Compound; Space group; Case; Functional; Remark; Result; experiment
B1 indium nitride; -; +0.75% shear, axes [110] and [001]; WC; -; DOS at EF 0.004 states/eV per atom; -
trigonal TiNbAlC; P-3m1, no. 164; -; r2SCAN; -; "lattice parameter a 3.078 Å; c 13.86 Å; calculated density 5.248 g/cm3; ⟨dNN⟩ 2.329 Å; shortest Ti nearest-neighbour distance 2.115 Å; maximum first-shell Ti–neighbour separation r_max 2.115 Å"; -
trigonal In4ScSbAs5N; P3m1, no. 156; -; PET-OMat-S (machine-learned potential); -; elastic stiffness constant C44 13.34 GPa; -
tetragonal CoAl3; P4/mmm, no. 123; +1.2% [100] uniaxial strain; PBE; -; "near-Fermi-level density of states (DOS, window half-width ≈ 0.2 eV) 0.472 states/eV per atom; avg. Fermi velocity vF 5.621 10⁵ m/s; strain-induced change in total energy 1.214 meV per atom; tension-positive uniaxial stress 2.023 GPa"; -
Cs6OBr4; R-3c; -0.8% biaxial strain in the (0001) plane; PBE; -; "strain-induced change in total energy 0.362 meV per atom; average in-plane stress (σxx + σyy)/2 (tensile > 0) -0.148 GPa"; -
monoclinic GaAl2N3; Cm, no. 8; Cm-type order, 39% pairs of dissimilar atoms; PET-MAD-S 1.6 (machine-learned potential); -; ΔE relative to the Cm ordered structure (50% unlike pairs) 2.000 meV per atom; -
rhombohedral zinc metasilicate (ZnSiO3); R32, no. 155; under biaxial strain of +2% in the (0001) plane, other dimensions fixed; SevenNet-l3i5 (machine-learned potential); -; "strain-induced change in total energy 11.18 meV per atom; average in-plane stress (σxx + σyy)/2 (tensile > 0) 9.349 GPa"; -
tetragonal ordered NiGa0.5Al0.5; P4/mmm, no. 123; -; MACE-MPA-0 (machine-learned potential); -; volume per atom 12.2 Å3/atom; -
AuInSe2; I4/mcm; on the lattice of TlInSe2; LDA; doubtful; near-Fermi-level density of states (DOS, window half-width ≈ 0.2 eV) 0.224 states/eV per atom; -
trigonal ordered GaP0.5As0.5; P3m1, no. 156; (10-10) in-plane biaxial strain of -3%; PBEsol; -; volume per atom 20.4 Å3/atom; -
rutile titanium dioxide; P4_2/mnm, no. 136; -; PBEsol; -; "lattice parameter a 4.594 Å; c 2.943 Å; calculated density 4.271 g/cm3; ⟨dNN⟩ 1.944 Å"; a = 4.58 Å (rutile), density 4.17 g/cm³ (rutile, given as specific gravity)
tetragonal ordered AlP0.5As0.5; P-4m2, no. 115; -; PBE; -; Debye temperature ΘD from the average sound velocity 453.6 K; -
PdTaNbS6; -; sheet, biaxial strain ε∥ = +4%; PBEsol; -; "⟨dNN⟩ 2.417 Å; distance between the outermost atomic planes 3.505 Å; shortest Pd nearest-neighbour distance 2.338 Å; maximum first-shell Pd–neighbour separation r_max 2.372 Å"; -
trigonal ordered MoS0.25Te1.75; P3m1, no. 156; +2.25% shear, axes [1-100] and [11-20]; rev-vdW-DF2; -; "strain-induced change in total energy 1.980 meV per atom; shear stress 1.155 GPa"; -
rhombohedral CuSbOSe; R3m, no. 160; -; SevenNet-0 (machine-learned potential); without LO-TO splitting; highest-frequency Γ mode without LO–TO splitting 275 1/cm; -
monoclinic La2ScLuO6; Pm, no. 6; -; PBE; -; "calculated density 6.712 g/cm3; ⟨dNN⟩ 2.185 Å; b-axis length 3.876 Å; c 6.206 Å; conventional unit cell angle β 95.55 degrees; average distance from the Sc site to its 7 nearest neighbors 2.497 Å"; -